First-principles data

formula, space group, system, method, remark, result
an adatom of S on free-standing monolayer SnS (puckered), -, -, r2SCAN+rVV10, an unsure charge correction; such values missed their lab check, transition level above valence band (+2/0) -0.19 eV; transition level below conduction band (+2/0) 2.06 eV; transition level relative to the vacuum level (+2/0) -5.14 eV
wurtzite AlN, P63mc, interstitial Ar, r2SCAN with HSE06 band edges, the carriers may be the host's own; a lower state may be missing; not converged with the cell's size; an unsure finite-size correction; the host's gap may be too narrow, transition level above valence band (+2/+1) 1.18 eV; transition level below conduction band (+2/+1) 4.42 eV
β-Ga2O3, C2/m, "Tc on Ga's site, on the Ga site with 4 O neighbours at a mean 1.84 Å, net spin 1 μB at charge +3 and 2 μB at charge +2, in a metastable form at charge +2", r2SCAN meta-GGA, this method missed its lab check, transition level above valence band (+3/+2) 0.38 eV; transition level below conduction band (+3/+2) 2.64 eV
rutile MgF2, P42/mnm, interstitial O, G0W0@r2SCAN + r2SCAN relaxation energies, a lower state may be missing; the guest may have taken a host atom's site; the host's gap may be too narrow; not converged with the cell's size; not checked against measurements, transition level above valence band (-1/-2) 8.03 eV
wurtzite InN, -, Mo_In center, r2SCAN with HSE06 band edges + a hydrogenic model with r2SCAN's band mass, an unsure finite-size correction; less sure for a partly filled d or f shell; this method missed its lab check, transition level above valence band (+3/+2) 0.63 eV; transition level below conduction band (+3/+2) 0.05 eV; transition level above valence band (+2/+1) 0.66 eV; transition level below conduction band (+2/+1) 0.02 eV; transition level above valence band (+1/0) 0.67 eV; transition level below conduction band (+1/0) 0.01 eV
polar orthorhombic ZrO2, -, Pt_Zr center, G0W0@r2SCAN + r2SCAN relaxation energies, "spin-orbit coupling matters here, and is left out; less sure for a partly filled d or f shell; the host's gap may be too narrow; not converged with the cell's size; not checked against measurements", transition level above valence band (+1/0) 1.00 eV; transition level above valence band (-2/-4) 3.99 eV
2H-MoS2, P63/mmc, interstitial Cr, DD-RSH-CAM, a lower state may be missing; less sure for a partly filled d or f shell; this method missed its lab check, transition level above valence band (+2/+1) 0.50 eV; transition level below conduction band (+2/+1) 0.97 eV
2H-WSe2, P63/mmc, Au on W's site, G0W0@r2SCAN + r2SCAN+rVV10 relaxation energies, "spin-orbit coupling matters here, and is left out; less sure for a partly filled d or f shell; not converged with the cell's size; not checked against measurements", transition level above valence band (+1/0) 0.22 eV
wurtzite BeO, P63mc, Co_i center, DD-RSH-CAM, a lower state may be missing; less sure for a partly filled d or f shell; a charge may not be stable; the host's gap may be too wide; this method missed its lab check, transition level above valence band (0/-1) 9.70 eV; transition level below conduction band (0/-1) 1.97 eV; transition level above valence band (-1/-2) 9.80 eV; transition level below conduction band (-1/-2) 1.87 eV
rhombohedral BaTiO3, R3m, F_i center, DD-RSH-CAM, a lower state may be missing; the guest may have taken a host atom's site; this method missed its lab check, transition level above valence band (+2/+1) 1.51 eV; transition level below conduction band (+2/+1) 3.79 eV
substitutional Sb on the S site in freestanding 1T-SnS2 monolayer, -, -, dielectric-dependent range-separated hybrid r2SCAN, the same atoms are lower as another defect; such values missed their lab check, transition level above valence band (+2/+1) 0.95 eV; transition level below conduction band (+2/+1) 2.63 eV; transition level relative to the vacuum level (+2/+1) -7.07 eV; transition level above valence band (+1/0) 1.73 eV; transition level below conduction band (+1/0) 1.85 eV; transition level relative to the vacuum level (+1/0) -6.29 eV
Ni adsorbed on free-standing single-layer GaS, -, -, HSE06 hybrid DFT, such values missed their lab check, transition level above valence band (+1/0) 1.35 eV; transition level below conduction band (+1/0) 1.88 eV; transition level relative to the vacuum level (+1/0) -5.42 eV
Cl vacancy in freestanding monolayer BiOCl, -, -, r2SCAN+rVV10 + spin-orbit coupling, one charge is never the lowest in HSE06 (negative U); such values missed their lab check, transition level above valence band (+1/0) 2.83 eV; transition level below conduction band (+1/0) 0.02 eV; transition level relative to the vacuum level (+1/0) -4.91 eV; transition level above valence band (0/-1) 2.52 eV; transition level below conduction band (0/-1) 0.32 eV; transition level relative to the vacuum level (0/-1) -5.21 eV
cubic Y2O3, Ia-3, Mo_i center, HSE06 hybrid DFT, a lower state may be missing; less sure for a partly filled d or f shell; an unsure finite-size correction; the host's gap may be too narrow; this method missed its lab check, transition level above valence band (+6/+5) 0.72 eV; transition level below conduction band (+6/+5) 4.94 eV
wurtzite ZnO, P63mc, "Cu on Zn's site next to a vacancy of Zn, in its lowest form at each charge", HSE06 hybrid DFT, not checked against measurements, transition level above valence band (0/-1) 0.80 eV; pressure coefficient of the transition level's height above the valence band (0/-1) -12 meV/GPa; pressure coefficient of the transition level's depth below the conduction band (0/-1) 28 meV/GPa
diamond cubic Si, -, "W_Si center, in its lowest form at each charge", HSE06 hybrid DFT, -, transition level above valence band (0/-1) 1.08 eV; pressure coefficient of the transition level's height above the valence band (0/-1) -10 meV/GPa; pressure coefficient of the transition level's depth below the conduction band (0/-1) -8 meV/GPa